Computed values

Q: What does optB88-vdW//rev-vdW-DF2 give for the reaction SiOCH(CH2N(CH3)2)(CH3)* → dmap* + Si* on Ni/Si-terminated NiSi(010) (axes b < a < c) (dmap: 1-dimethylamino-2-propoxide) (remark: the same calculation in rev-vdW-DF2 missed its lab check)?
A: The E_a from the adsorbed reactant is 0.81 eV.